Sc2PdCu (P4/mmm, No. 123) / optB88-vdW / energy of formation -0.66 eV/atom
Ti6PtSn (Pm-3) / LDA (remark: doubtful: it includes the strain energy of another functional's geometry) / energy of formation -0.51 eV/atom